Compound & Symmetry & Theory & Result & measured \\
\hline
HgCu$_{2}$Se$_{2}$ & P2$_{1}$/c, #14 & r2SCAN & net magnetization 0.00 μB per atom & - \\
PtTaB & Cmcm, #63 & r2SCAN & E$_{f}$ -0.79 eV per atom & - \\
Fe2GeO4 & Fd-3m & r²SCAN+rVV10 & D$_{calc}$ 5.65 g cm⁻³; energy relative to competing phases 69 meV atom⁻¹; energy of cohesion 5.21 eV per atom; DOS at the Fermi level 0.51 per eV per atom & density = 5.51 g/cm³ (spinel, X-ray density, natural brunogeierite) \\
CrSrF$_{4}$ & I4/mcm, #140 & PBE & calculated smallest direct band-gap energy E$_{g}$,dir 2.10 eV & - \\